Relaxed structures from a DFT study of these cases:
- a Si vacancy with added 3 H near the interface of nitrided SiO2 on 4H-SiC(11-20)
- a Si vacancy near the interface of nitrided SiO2 on 4H-SiC(11-20)

They can include metastable forms and reference structures, such as a clean host or a free molecule. Learned potentials proposed many of the starting structures, and made any amorphous part.

A periodic cell (C68H7N12O60Si106, charge +1), relaxed in r2SCAN:
253
Lattice="10.6618 0 0 0 10.0772 0 0.2082 1.0451 27.3764" pbc="T T T"
Si 2.648 0.162 0.586
C 2.738 2.121 0.551
Si 0.963 2.87 0.623
Si 8.029 0.389 0.715
Si 9.965 5.376 0.666
Si 6.207 7.806 0.695
C 6.316 9.679 0.689
Si 6.282 2.842 0.768
N 0.89 4.633 0.84
Si 4.602 5.276 0.763
Si 0.95 7.832 0.757
N 1.019 9.595 0.84
N 7.868 2.139 0.898
N 6.226 4.595 0.884
N 4.636 7.027 0.897
N 10.024 7.126 0.885
C 0.057 2.117 2.123
C 8.949 4.656 2.111
C 7.219 7.161 2.135
C 3.632 9.648 2.118
C 8.977 9.689 2.146
Si 0.089 0.228 2.157
Si 5.389 0.253 2.186
C 5.362 2.136 2.235
Si 3.598 2.734 2.189
Si 8.927 2.766 2.161
C 3.598 4.631 2.208
Si 1.835 5.262 2.188
Si 7.18 5.274 2.181
C 1.888 7.143 2.208
Si 3.659 7.742 2.195
Si 8.994 7.788 2.164
Si 2.734 0.207 3.698
Si 8.084 0.236 3.719
C 2.71 2.107 3.719
C 8.08 2.139 3.74
Si 0.935 2.741 3.708
C 0.951 4.633 3.736
C 6.301 4.649 3.746
Si 4.511 5.263 3.747
Si 9.838 5.271 3.709
C 9.846 7.172 3.735
Si 0.973 7.782 3.739
Si 6.314 7.787 3.714
C 0.954 9.675 3.73
C 6.301 9.68 3.716
Si 6.287 2.756 3.75
C 4.533 7.164 3.756
Si 0.076 0.227 5.268
Si 5.408 0.228 5.255
C 0.068 2.12 5.267
C 5.398 2.123 5.283
Si 3.617 2.74 5.263
Si 8.956 2.748 5.274
C 3.622 4.63 5.282
C 8.957 4.638 5.261
Si 1.845 5.261 5.269
Si 7.182 5.27 5.272
C 1.859 7.158 5.276
C 7.193 7.165 5.258
Si 3.637 7.785 5.277
Si 8.968 7.787 5.266
C 3.629 9.674 5.256
C 8.961 9.675 5.267
C 2.736 2.122 6.818
C 8.065 2.122 6.819
Si 0.959 2.744 6.803
Si 6.288 2.746 6.815
C 0.963 4.632 6.814
C 6.293 4.635 6.815
Si 4.517 5.266 6.812
Si 9.851 5.265 6.797
C 4.524 7.163 6.821
C 9.859 7.159 6.804
Si 0.975 7.782 6.806
Si 6.299 7.788 6.788
C 0.963 9.672 6.818
C 6.291 9.676 6.798
Si 2.739 10.305 6.802
Si 8.068 10.305 6.8
Si 8.954 2.74 8.349
C 8.959 4.628 8.344
Si 1.858 5.262 8.342
Si 7.185 5.272 8.336
C 1.875 7.158 8.345
C 7.186 7.165 8.32
Si 8.967 7.776 8.327
C 8.957 9.667 8.348
Si 5.404 10.298 8.333
C 0.069 2.116 8.351
C 5.401 2.12 8.364
Si 3.625 2.75 8.357
C 3.634 4.639 8.359
Si 3.649 7.789 8.359
C 3.623 9.679 8.357
Si 0.07 10.3 8.352
C 2.733 2.136 9.917
C 8.057 2.107 9.9
Si 0.952 2.736 9.887
Si 6.284 2.759 9.891
C 0.97 4.622 9.887
C 6.299 4.647 9.888
Si 9.858 5.25 9.869
Si 4.525 5.278 9.89
C 9.879 7.146 9.857
C 4.551 7.174 9.925
Si 0.982 7.776 9.865
Si 6.332 7.767 9.879
C 0.954 9.667 9.909
C 6.286 9.659 9.876
Si 2.725 10.317 9.894
Si 8.055 10.292 9.873
N 7.331 7.07 11.18
C 10.719 2.09 11.434
Si 8.933 2.707 11.437
C 8.946 4.601 11.42
Si 1.869 5.252 11.41
Si 7.204 5.324 11.378
C 1.859 7.158 11.405
Si 8.949 7.73 11.354
Si 3.637 7.817 11.45
C 8.934 9.62 11.433
C 3.59 9.708 11.448
Si 5.372 10.321 11.386
Si 10.714 10.271 11.45
C 5.396 2.158 11.453
Si 3.616 2.782 11.458
C 3.666 4.68 11.451
C 6.226 9.601 12.838
Si 9.879 5.196 12.916
C 9.849 7.094 12.896
Si 0.963 7.742 12.936
Si 7.972 10.207 12.915
C 8.01 2.057 13.026
Si 0.921 2.682 12.99
Si 6.287 2.831 12.967
C 0.958 4.58 12.951
C 6.361 4.785 12.989
Si 4.545 5.393 13.003
Si 2.712 10.334 13.01
C 2.712 2.143 13.058
C 4.5 7.311 13.062
C 0.928 9.63 13.059
C 5.743 8.175 13.485
H 6.604 7.576 13.722
N 10.596 1.925 14.305
N 5.289 2.409 14.343
N 3.505 4.695 14.288
N 1.887 7.062 14.253
Si 1.879 5.334 14.389
Si 8.917 7.477 14.437
N 8.927 9.438 14.397
Si 5.356 9.741 14.402
Si 9.018 2.676 14.507
Si 3.644 2.957 14.478
C 9.084 4.556 14.546
Si 7.405 5.404 14.46
Si 3.431 7.791 14.522
C 3.528 9.656 14.535
Si 10.659 10.274 14.55
H 5.791 2.483 15.225
H 8.401 9.725 15.232
H 3.111 10.118 15.432
O 6.389 10.176 15.571
O 0.999 5.003 15.739
O 9.798 6.985 15.743
H 8.438 2.16 15.775
O 6.514 5.076 15.778
Si 10.075 5.359 15.942
O 3.168 2.579 16.006
O 4.031 7.292 15.951
O 0.393 9.861 16.085
O 4.19 4.722 17.098
Si 5.766 5.114 17.203
Si 6.348 10.043 17.175
Si 3.346 3.38 17.427
O 9.592 4.947 17.423
Si 4.571 7.604 17.438
O 5.064 9.15 17.544
O 7.732 9.355 17.586
O 6.369 1.456 17.729
O 5.832 6.632 17.74
Si 0.528 9.974 17.727
O 0.422 1.457 18.096
O 1.913 3.606 18.104
O 6.449 4.034 18.184
O 1.946 9.415 18.255
O 4.24 2.583 18.528
O 3.425 7.336 18.531
O 10.052 9.156 18.547
Si 5.848 2.623 18.707
Si 0.976 2.653 19.028
Si 9.899 4.99 19.017
Si 8.506 9.28 19.013
O 0.44 6.043 19.318
Si 2.73 8.528 19.375
O 10.356 3.516 19.498
O 7.875 8.007 19.77
O 8.618 5.479 19.886
O 8.258 10.596 19.922
O 3.926 9.364 20.059
O 6.356 2.372 20.196
O 1.857 2.106 20.257
O 1.758 7.939 20.521
Si 0.652 6.792 20.75
Si 8.421 6.85 20.757
Si 7.219 1.227 20.959
O 9.883 7.402 21.215
O 6.147 10.174 21.425
Si 4.566 9.795 21.482
Si 2.36 1.827 21.758
O 3.764 1.052 21.881
O 1.039 5.716 21.897
O 7.448 6.611 22.009
O 8.077 1.966 22.112
O 1.18 0.96 22.459
O 4.325 8.573 22.508
O 2.627 3.178 22.61
O 9.695 4.118 22.642
O 7.012 4.21 22.932
Si 8.342 3.279 23.041
Si 0.191 5.158 23.169
Si 6.841 5.787 23.286
O 5.306 6.298 23.546
Si 4.952 7.878 23.826
O 10.186 6.376 23.961
O 6.408 8.529 24.029
Si 1.025 10.834 24.059
Si 2.318 3.392 24.189
O 1.216 4.554 24.251
O 10.136 10.71 24.417
O 1.918 9.582 24.511
O 8.599 2.785 24.567
O 7.7 5.984 24.652
O 1.646 2.056 24.803
O 8.894 8.262 25.042
O 7.562 10.524 25.002
O 3.614 3.73 25.074
Si 9.105 6.663 25.108
O 4.021 8.223 25.113
Si 8.903 1.325 25.185
Si 7.436 8.934 25.182
Si 2.862 9.168 25.756
Si 4.059 3.982 26.605
O 9.546 6.116 26.567
O 6.902 8.39 26.6
O 3.407 10.485 26.6
O 9.185 1.301 26.769
O 5.611 3.462 26.817
H 0.423 3.602 26.768
O 4.127 5.61 26.831
O 1.905 8.359 26.781
H 5.986 11.073 27.175

A periodic cell (C68H7N12O60Si106, charge +1, net moment 2 μB), relaxed in r2SCAN:
253
Lattice="10.6618 0 0 0 10.0772 0 0.2082 1.0451 27.3764" pbc="T T T"
Si 2.634 0.17 0.597
C 2.724 2.13 0.559
Si 0.949 2.881 0.633
Si 8.014 0.399 0.731
Si 9.952 5.387 0.682
Si 6.195 7.817 0.708
C 6.301 9.689 0.702
Si 6.27 2.853 0.781
Si 4.588 5.285 0.774
Si 0.933 7.842 0.77
N 1.004 9.605 0.849
N 7.855 2.149 0.908
N 0.876 4.643 0.851
N 6.212 4.606 0.895
N 4.621 7.038 0.902
N 10.007 7.137 0.899
C 0.041 2.128 2.131
C 8.933 4.668 2.123
C 3.617 9.659 2.127
Si 0.074 0.239 2.169
Si 5.374 0.264 2.199
C 5.347 2.147 2.244
Si 3.583 2.745 2.199
Si 8.912 2.777 2.174
C 3.582 4.642 2.217
Si 1.819 5.273 2.2
Si 7.164 5.285 2.195
C 1.872 7.154 2.219
C 7.202 7.172 2.15
Si 3.643 7.753 2.204
Si 8.977 7.799 2.179
C 8.961 9.7 2.16
Si 2.717 0.219 3.708
Si 8.067 0.249 3.734
C 2.693 2.118 3.725
Si 0.918 2.752 3.718
C 0.933 4.645 3.747
Si 9.82 5.283 3.724
C 9.828 7.184 3.75
Si 6.295 7.799 3.728
C 0.936 9.687 3.74
C 6.284 9.691 3.73
C 8.063 2.151 3.75
Si 6.27 2.768 3.76
C 6.283 4.661 3.758
Si 4.493 5.275 3.757
C 4.515 7.175 3.763
Si 0.954 7.794 3.751
Si 0.058 0.24 5.28
Si 5.391 0.24 5.27
C 0.049 2.134 5.275
C 5.38 2.135 5.288
Si 3.599 2.752 5.27
Si 8.937 2.762 5.286
C 3.602 4.641 5.289
C 8.937 4.651 5.274
Si 1.825 5.274 5.28
Si 7.162 5.284 5.287
C 1.838 7.171 5.287
C 7.172 7.178 5.274
Si 3.617 7.797 5.284
Si 8.946 7.8 5.282
C 3.611 9.686 5.265
C 8.943 9.689 5.282
C 2.715 2.134 6.82
C 8.046 2.137 6.83
Si 0.939 2.758 6.811
Si 6.268 2.762 6.819
C 0.939 4.646 6.823
C 6.273 4.65 6.828
Si 4.495 5.277 6.82
Si 9.828 5.281 6.813
C 4.5 7.174 6.824
C 9.832 7.175 6.823
Si 0.947 7.797 6.815
Si 6.275 7.801 6.805
C 0.945 9.686 6.829
C 6.274 9.688 6.816
Si 2.72 10.317 6.81
Si 8.051 10.32 6.817
C 7.164 7.177 8.342
Si 5.385 10.32 8.35
C 5.379 2.135 8.354
C 10.711 2.134 8.359
Si 3.605 2.76 8.357
Si 8.935 2.759 8.363
C 3.606 4.648 8.361
C 8.936 4.648 8.361
Si 1.831 5.278 8.351
Si 7.16 5.284 8.36
C 1.839 7.173 8.35
Si 3.614 7.799 8.354
Si 8.94 7.795 8.351
C 3.607 9.688 8.361
C 8.942 9.685 8.367
Si 10.717 10.318 8.365
C 2.71 2.134 9.91
C 8.044 2.132 9.915
Si 0.936 2.756 9.891
Si 6.26 2.76 9.883
C 0.938 4.643 9.895
C 6.272 4.642 9.9
Si 4.5 5.279 9.891
Si 9.824 5.276 9.893
C 4.506 7.177 9.897
C 9.846 7.172 9.886
Si 0.954 7.796 9.876
Si 6.274 7.808 9.886
C 0.944 9.685 9.925
C 6.275 9.69 9.892
Si 2.722 10.32 9.902
Si 8.05 10.316 9.895
C 7.276 7.108 11.269
C 10.714 2.127 11.444
C 5.374 2.152 11.414
Si 8.932 2.747 11.449
Si 3.597 2.765 11.441
C 3.617 4.647 11.43
Si 1.839 5.27 11.413
Si 7.153 5.274 11.438
C 1.838 7.178 11.401
Si 3.63 7.807 11.427
Si 8.97 7.799 11.422
Si 5.403 10.306 11.436
C 8.932 4.63 11.451
C 3.601 9.701 11.457
C 8.95 9.686 11.464
Si 10.723 10.316 11.466
Si 7.987 10.303 12.93
C 8.032 2.131 13.042
Si 0.913 2.732 12.992
Si 6.243 2.775 12.955
C 0.941 4.629 12.974
C 6.271 4.672 13.03
Si 4.476 5.284 12.986
Si 9.852 5.264 12.95
C 4.361 7.121 12.989
C 9.899 7.166 12.953
Si 1.01 7.773 12.961
C 6.272 9.775 12.97
Si 2.713 10.337 12.997
C 2.676 2.141 13.052
C 0.95 9.666 13.088
H 6.71 7.557 13.928
N 10.601 2.004 14.332
N 5.224 2.177 14.275
N 3.497 4.623 14.322
N 1.992 7.109 14.26
Si 5.296 10.483 14.269
Si 1.896 5.362 14.409
Si 8.993 7.689 14.45
N 8.999 9.559 14.432
Si 9.021 2.767 14.503
Si 3.635 2.89 14.49
Si 7.243 5.316 14.507
N 7.401 7.055 14.491
Si 3.584 7.821 14.474
C 3.65 9.692 14.521
C 9.022 4.646 14.563
Si 10.702 10.357 14.57
H 8.5 9.818 15.289
H 3.134 10.076 15.409
H 6.73 1.344 15.652
O 0.962 5.093 15.74
O 6.423 10.485 15.672
H 8.429 2.231 15.776
O 6.481 4.78 15.843
O 9.766 7.075 15.757
Si 10.032 5.449 15.938
O 4.171 7.248 15.874
O 3.163 2.522 16.031
O 0.444 9.912 16.101
O 4.16 4.686 17.16
Si 5.752 5.014 17.248
Si 6.364 10.037 17.308
Si 3.319 3.337 17.445
O 9.558 5.02 17.421
Si 4.625 7.532 17.382
O 5.111 9.091 17.447
O 7.774 9.369 17.595
O 5.867 6.555 17.722
Si 0.559 9.99 17.744
O 6.352 1.402 17.939
O 0.396 1.459 18.133
O 1.88 3.597 18.097
O 6.391 4 18.328
O 1.982 9.443 18.276
O 3.437 7.328 18.442
O 4.184 2.535 18.577
O 10.082 9.163 18.564
Si 5.776 2.607 18.85
Si 0.941 2.673 19.043
Si 9.883 5.024 19.008
Si 8.545 9.299 19.045
O 0.443 6.051 19.314
Si 2.777 8.501 19.343
O 10.315 3.539 19.479
O 7.889 8.034 19.79
O 8.618 5.51 19.902
O 8.251 10.616 19.943
O 4.017 9.28 20.027
O 1.815 2.145 20.282
O 6.282 2.356 20.337
O 1.81 7.911 20.494
Si 0.672 6.796 20.744
Si 8.439 6.875 20.779
Si 7.214 1.209 21.019
O 9.911 7.431 21.209
Si 4.579 9.752 21.477
O 6.165 10.128 21.467
O 3.745 1.008 21.802
Si 2.355 1.815 21.759
O 1.04 5.719 21.894
O 7.472 6.636 22.034
O 8.092 1.95 22.153
O 1.18 0.956 22.473
O 4.307 8.558 22.523
O 2.669 3.145 22.626
O 9.709 4.11 22.65
O 7.029 4.219 22.928
Si 8.353 3.282 23.061
Si 0.199 5.158 23.172
Si 6.851 5.793 23.296
O 5.313 6.296 23.552
Si 4.944 7.871 23.845
O 10.187 6.37 23.969
O 6.392 8.534 24.049
Si 1.023 10.838 24.075
Si 2.333 3.385 24.196
O 1.239 4.556 24.237
O 10.134 10.719 24.434
O 1.916 9.585 24.522
O 8.601 2.797 24.59
O 7.702 5.981 24.666
O 1.645 2.061 24.814
O 8.886 8.264 25.038
O 7.561 10.53 25.004
O 3.622 3.73 25.084
Si 9.106 6.666 25.116
O 4.007 8.215 25.129
Si 8.899 1.332 25.202
Si 7.431 8.94 25.194
Si 2.853 9.168 25.773
Si 4.051 3.989 26.619
O 9.544 6.126 26.576
O 6.905 8.402 26.616
O 3.395 10.488 26.612
O 9.173 1.303 26.786
O 5.603 3.47 26.829
H 0.412 3.615 26.775
O 4.116 5.618 26.839
O 1.886 8.364 26.793
H 5.971 11.084 27.188

A periodic cell (C68H7N12O60Si106, charge +1, net moment 2 μB), relaxed in r2SCAN:
253
Lattice="10.6618 0 0 0 10.0772 0 0.2082 1.0451 27.3764" pbc="T T T"
Si 2.635 0.178 0.597
C 2.725 2.139 0.56
Si 0.95 2.892 0.634
Si 8.014 0.409 0.731
Si 9.952 5.397 0.683
Si 6.197 7.826 0.706
C 6.301 9.699 0.7
Si 6.272 2.864 0.784
Si 4.588 5.296 0.775
Si 0.933 7.851 0.772
N 1.004 9.614 0.847
N 7.857 2.16 0.907
N 6.213 4.617 0.896
N 0.876 4.654 0.851
N 4.622 7.049 0.899
N 10.007 7.147 0.897
C 0.042 2.139 2.13
C 8.933 4.679 2.123
C 7.202 7.184 2.149
C 3.617 9.67 2.127
Si 0.074 0.25 2.169
Si 5.374 0.275 2.199
C 5.348 2.158 2.245
Si 3.583 2.756 2.201
Si 8.913 2.788 2.175
C 3.581 4.653 2.217
Si 1.818 5.284 2.202
Si 7.163 5.297 2.196
C 1.872 7.165 2.22
Si 3.644 7.764 2.204
Si 8.976 7.811 2.18
C 8.96 9.712 2.16
Si 2.716 0.232 3.709
Si 8.066 0.262 3.736
C 2.692 2.131 3.727
Si 0.917 2.765 3.72
C 0.932 4.658 3.747
Si 9.819 5.296 3.725
C 9.826 7.197 3.75
Si 6.294 7.812 3.729
C 0.935 9.7 3.74
C 6.283 9.704 3.73
C 8.062 2.164 3.751
Si 6.269 2.781 3.762
C 6.282 4.674 3.759
Si 4.492 5.287 3.759
C 4.513 7.188 3.763
Si 0.953 7.807 3.752
Si 0.055 0.254 5.281
Si 5.389 0.255 5.272
C 0.047 2.148 5.276
C 5.378 2.15 5.29
Si 3.597 2.766 5.273
Si 8.935 2.776 5.288
C 3.6 4.655 5.29
C 8.935 4.666 5.275
Si 1.822 5.288 5.282
Si 7.16 5.298 5.289
C 1.835 7.185 5.287
C 7.17 7.192 5.274
Si 3.614 7.811 5.284
Si 8.943 7.814 5.284
C 3.609 9.701 5.266
C 8.94 9.703 5.283
C 2.712 2.149 6.823
C 8.044 2.153 6.832
Si 0.936 2.773 6.814
Si 6.266 2.778 6.822
C 0.936 4.661 6.824
C 6.27 4.666 6.829
Si 4.493 5.293 6.822
Si 9.824 5.297 6.816
C 4.497 7.189 6.822
C 9.828 7.191 6.824
Si 0.942 7.812 6.817
Si 6.272 7.816 6.807
C 0.941 9.702 6.83
C 6.27 9.704 6.818
Si 2.717 10.333 6.813
Si 8.047 10.336 6.821
C 7.158 7.195 8.342
C 5.376 2.152 8.356
C 10.708 2.15 8.362
Si 3.602 2.777 8.36
Si 8.931 2.776 8.367
C 3.602 4.665 8.364
C 8.932 4.664 8.362
Si 1.826 5.295 8.352
Si 7.157 5.302 8.362
C 1.833 7.19 8.351
Si 3.608 7.816 8.35
Si 8.934 7.812 8.356
C 3.603 9.706 8.365
C 8.937 9.702 8.37
Si 5.383 10.337 8.353
Si 10.711 10.335 8.368
C 8.041 2.148 9.919
C 2.706 2.154 9.916
Si 0.931 2.774 9.895
Si 6.258 2.781 9.887
C 0.934 4.66 9.894
C 6.269 4.662 9.9
Si 4.5 5.297 9.891
Si 9.817 5.294 9.896
C 4.498 7.196 9.889
C 9.837 7.19 9.89
Si 0.943 7.813 9.876
Si 6.27 7.827 9.89
C 0.939 9.703 9.926
C 6.269 9.71 9.896
Si 2.714 10.34 9.905
Si 8.046 10.332 9.903
C 7.267 7.124 11.269
C 10.714 2.143 11.449
C 5.37 2.178 11.417
Si 3.599 2.784 11.444
C 8.93 4.645 11.45
C 3.611 4.666 11.437
Si 1.834 5.291 11.409
Si 7.151 5.294 11.444
C 1.828 7.198 11.405
Si 3.62 7.832 11.408
Si 8.958 7.811 11.438
Si 5.4 10.335 11.44
Si 8.927 2.764 11.457
C 3.594 9.726 11.464
C 8.946 9.701 11.469
Si 10.715 10.331 11.468
C 4.381 7.144 12.949
Si 7.987 10.31 12.946
C 8.033 2.146 13.048
Si 0.904 2.742 13.002
Si 6.249 2.8 12.961
C 0.94 4.642 12.964
C 6.278 4.691 13.03
Si 4.508 5.312 12.957
Si 9.838 5.284 12.954
C 9.876 7.182 12.964
Si 0.975 7.793 12.959
C 6.262 9.824 12.966
Si 2.71 10.354 13.009
C 2.681 2.17 13.076
C 0.949 9.684 13.093
N 10.6 2.012 14.339
N 5.221 2.203 14.291
N 1.988 7.13 14.256
Si 5.311 10.508 14.275
N 3.521 4.7 14.378
Si 1.861 5.38 14.387
Si 3.571 7.842 14.38
N 8.993 9.582 14.435
Si 9.022 2.791 14.504
Si 3.646 2.921 14.508
Si 7.262 5.415 14.508
Si 8.91 7.664 14.484
C 9.037 4.653 14.557
N 7.378 7.072 14.601
C 3.669 9.685 14.561
Si 10.68 10.361 14.57
H 8.492 9.844 15.287
H 3.126 10.059 15.436
H 4.026 5.966 15.567
H 6.756 1.373 15.71
O 0.975 5.101 15.74
O 9.867 7.118 15.737
O 6.417 10.525 15.705
H 8.421 2.248 15.779
O 6.471 4.71 15.79
O 4.155 6.961 15.807
Si 10.035 5.489 15.915
O 3.162 2.543 16.049
O 0.46 9.918 16.097
O 4.206 4.656 17.175
Si 5.838 4.862 17.23
O 5.139 8.874 17.208
Si 6.338 9.91 17.272
O 9.536 5.05 17.395
Si 4.676 7.346 17.384
Si 3.294 3.342 17.468
O 7.782 9.346 17.59
Si 0.582 9.979 17.731
O 5.916 6.402 17.756
O 6.099 1.127 18.119
O 0.457 1.448 18.131
O 1.857 3.64 18.101
O 6.446 3.763 18.227
O 2.004 9.394 18.251
O 3.43 7.243 18.371
O 4.119 2.565 18.641
O 10.095 9.18 18.569
Si 5.71 2.484 18.89
Si 0.92 2.694 19.037
Si 9.856 5.029 18.976
Si 8.556 9.313 19.042
O 0.437 6.028 19.298
Si 2.801 8.435 19.297
O 10.262 3.53 19.431
O 7.897 8.058 19.803
O 8.6 5.526 19.878
O 8.258 10.639 19.928
O 4.096 9.151 19.958
O 1.77 2.209 20.304
O 6.262 2.353 20.374
O 1.845 7.857 20.459
Si 0.68 6.768 20.725
Si 8.447 6.883 20.774
Si 7.215 1.198 21.022
O 9.929 7.422 21.194
Si 4.593 9.698 21.418
O 6.172 10.097 21.442
O 3.72 0.947 21.648
Si 2.36 1.799 21.739
O 1.042 5.694 21.877
O 7.485 6.638 22.031
O 8.087 1.933 22.161
O 1.196 0.945 22.473
O 4.308 8.547 22.506
O 2.749 3.086 22.639
O 9.709 4.096 22.635
O 7.033 4.218 22.915
Si 8.351 3.275 23.058
Si 0.203 5.138 23.159
Si 6.858 5.791 23.291
O 5.32 6.297 23.541
Si 4.946 7.871 23.837
O 10.199 6.346 23.968
O 6.393 8.537 24.043
Si 1.032 10.832 24.077
Si 2.363 3.363 24.192
O 1.259 4.524 24.198
O 10.14 10.727 24.43
O 1.917 9.574 24.522
O 8.601 2.8 24.588
O 7.71 5.973 24.659
O 1.662 2.049 24.818
O 8.889 8.256 25.018
O 7.571 10.527 24.993
O 3.635 3.733 25.089
Si 9.114 6.659 25.11
O 4.009 8.218 25.119
Si 8.903 1.335 25.201
Si 7.437 8.938 25.187
Si 2.857 9.167 25.776
Si 4.055 3.997 26.625
O 9.548 6.133 26.574
O 6.914 8.41 26.614
O 3.396 10.491 26.611
O 9.172 1.309 26.784
O 5.607 3.48 26.831
H 0.416 3.626 26.773
O 4.117 5.627 26.839
O 1.89 8.367 26.796
H 5.971 11.096 27.187
